First-principles data

formula & space group & case & method & remark & effective plasma frequency ω$_p$ from the DMFT optical spectral weight below 0.5 eV [eV] \\
\hline
Zn3Mn3GeReN8 & R3m & double counting: fixed, bands: r2scan, kelvin: 600, wavelength: 5000 & r²SCAN+DMFT at 600 K with no U on the anions and a fixed double counting, paramagnetic, from the conductivity under 0.5 eV & - & 1.38 \\
rhombohedral Mn$_4$FeTe$_5$ (manganese iron telluride) & R$\bar{3}$m, No. 166 & double counting: fixed, bands: r2scan, kelvin: 600, wavelength: 5000 & r²SCAN+DMFT at 600 K with no U on the anions and a fixed double counting, paramagnetic, from the conductivity under 0.5 eV & as a metal, which may be false & 2.49 \\
orthorhombic LiCu$_2$Mn$_6$Te$_9$ (lithium copper manganese telluride) & Imm2, No. 44 & double counting: fixed, bands: r2scan, kelvin: 600, wavelength: 5000 & r²SCAN+DMFT at 600 K with no U on the anions and a fixed double counting, paramagnetic, from the conductivity under 0.5 eV & - & 2.19 \\
Ca4MnGe & P4/nmm & double counting: fixed, kelvin: 600, wavelength: 555 & r²SCAN+DMFT at 600 K with a fixed double counting, paramagnetic, from the conductivity under 0.5 eV & - & 3.89 \\
tetragonal Sr$_3$RuO$_5$ (strontium ruthenium oxide) & P4/mbm, No. 127 & double counting: following, bands: r2scan, kelvin: 600, wavelength: 633 & r²SCAN+DMFT at 600 K with no U on the anions, paramagnetic, from the conductivity under 0.5 eV & - & 2.37 \\
Na3Co4As4 & I-43m & double counting: fixed, bands: r2scan, kelvin: 600, wavelength: 5000 & r²SCAN+DMFT at 600 K with no U on the anions and a fixed double counting, paramagnetic, from the conductivity under 0.5 eV & - & 3.11 \\
FeCoP2 & P21/c & - & r²SCAN+DMFT at 600 K with no U on the anions and a fixed double counting, paramagnetic, from the conductivity under 0.5 eV & - & 3.00 \\
orthorhombic Co$_4$GeB & Pnma, No. 62 & - & r²SCAN+DMFT at 600 K with a fixed double counting, paramagnetic, from the conductivity under 0.5 eV & - & 4.42 \\
Fe4DyTe4 & No. 65 & double counting: fixed, bands: r2scan, kelvin: 600, wavelength: 5000 & r²SCAN+DMFT at 600 K with no U on the anions and a fixed double counting, paramagnetic, from the conductivity under 0.5 eV & - & 2.16 \\
hexagonal LiTa$_2$N$_3$ (lithium tantalum nitride) & P6$_3$/mcm, No. 193 & double counting: following, bands: r2scan, kelvin: 600, wavelength: 633 & r²SCAN+DMFT at 600 K with no U on the anions, paramagnetic, from the conductivity under 0.5 eV & - & 2.39 \\
tetragonal TiNbO$_4$ (titanium niobium oxide) & I4$_1$md, No. 109 & double counting: fixed, bands: r2scan, kelvin: 600, wavelength: 5000 & r²SCAN+DMFT at 600 K with no U on the anions and a fixed double counting, paramagnetic, from the conductivity under 0.5 eV & - & 3.18 \\
orthorhombic Tl$_2$RuO$_4$ (thallium ruthenium oxide) & Pnma, No. 62 & double counting: following, bands: r2scan, kelvin: 600, wavelength: 633 & r²SCAN+DMFT at 600 K with no U on the anions, paramagnetic, from the conductivity under 0.5 eV & as a metal, which may be false & 1.54 \\
orthorhombic YTiO$_3$ (yttrium titanium oxide) & Pnma, No. 62 & j: 0.1, double counting: following, bands: r2scan, kelvin: 600, wavelength: 633 & r²SCAN+DMFT at 600 K with J = 0.1 eV and no U on the anions, paramagnetic, from the conductivity under 0.5 eV & as a metal, which may be false & 0.62 \\
Er2CoB6 & P4/mbm & double counting: fixed, bands: r2scan, kelvin: 600, wavelength: 5000 & r²SCAN+DMFT at 600 K with a fixed double counting, paramagnetic, from the conductivity under 0.5 eV & - & 3.65 \\
cubic intermetallic MnBe & Pm$\bar{3}$m, No. 221 & double counting: fixed, bands: r2scan, kelvin: 600, wavelength: 5000 & r²SCAN+DMFT at 600 K with a fixed double counting, paramagnetic, from the conductivity under 0.5 eV & - & 4.51 \\
tetragonal Hf$_2$TiN$_3$ (hafnium titanium nitride) & I4/mmm, No. 139 & - & r²SCAN+DMFT at 600 K with no U on the anions, paramagnetic, from the conductivity under 0.5 eV & - & 6.62 \\
rhombohedral Zn$_3$Mn$_4$GeN$_8$ & R3m, No. 160 & double counting: fixed, bands: r2scan, kelvin: 600, wavelength: 5000 & r²SCAN+DMFT at 600 K with no U on the anions and a fixed double counting, paramagnetic, from the conductivity under 0.5 eV & - & 2.91 \\
monoclinic Li$_2$Ba$_3$Fe$_4$As$_6$ (lithium barium iron arsenide) & C2/m, No. 12 & - & r²SCAN+DMFT at 600 K with no U on the anions and a fixed double counting, paramagnetic, from the conductivity under 0.5 eV & as a metal, which may be false & 2.29 \\
tetragonal VMnCo$_2$Sb$_2$ (vanadium manganese cobalt antimonide) & P$\bar{4}$m2, No. 115 & double counting: fixed, bands: r2scan, kelvin: 600, wavelength: 5000 & r²SCAN+DMFT at 600 K with no U on the anions and a fixed double counting, paramagnetic, from the conductivity under 0.5 eV & - & 1.92 \\
trigonal Ti$_4$Si$_2$N$_7$ & P$\bar{3}$m1, No. 164 & double counting: following, kelvin: 600, wavelength: 555 & r²SCAN+DMFT at 600 K with no U on the anions, paramagnetic, from the conductivity under 0.5 eV & - & 3.83 \\
tetragonal osmium(IV) oxide & P4$_2$/mnm, No. 136 & double counting: following, kelvin: 600, wavelength: 633 & r²SCAN+DMFT at 600 K with no U on the anions, paramagnetic, from the conductivity under 0.5 eV & - & 3.94 \\
rhombohedral ScTiN$_2$ (scandium titanium nitride) & R$\bar{3}$m, No. 166 & double counting: following, bands: r2scan, kelvin: 600, wavelength: 633 & r²SCAN+DMFT at 600 K with no U on the anions, paramagnetic, from the conductivity under 0.5 eV & - & 5.57 \\
VWO4 & Cmmm & double counting: fixed, bands: r2scan, kelvin: 600, wavelength: 633 & r²SCAN+DMFT at 600 K with no U on the anions and a fixed double counting, paramagnetic, from the conductivity under 0.5 eV & as a metal, which may be false & 2.52 \\
SrLa3Mn4Sn4 & P4mm & double counting: fixed, bands: r2scan, kelvin: 600, wavelength: 5000 & r²SCAN+DMFT at 600 K with a fixed double counting, paramagnetic, from the conductivity under 0.5 eV & - & 2.47 \\
Co2AlSi2 & P-3m1 & double counting: fixed, bands: r2scan, kelvin: 600, wavelength: 5000 & r²SCAN+DMFT at 600 K with a fixed double counting, paramagnetic, from the conductivity under 0.5 eV & - & 4.45 \\
hexagonal Fe$_3$AlTe$_2$ (iron aluminum telluride) & P6$_3$/mmc, No. 194 & double counting: fixed, bands: r2scan, kelvin: 600, wavelength: 5000 & r²SCAN+DMFT at 600 K with no U on the anions and a fixed double counting, paramagnetic, from the conductivity under 0.5 eV & - & 2.76 \\
orthorhombic TiTaO$_4$ (titanium tantalum oxide) & Cmm2, No. 35 & double counting: fixed, bands: r2scan, kelvin: 600, wavelength: 5000 & r²SCAN+DMFT at 600 K with no U on the anions and a fixed double counting, paramagnetic, from the conductivity under 0.5 eV & - & 1.77 \\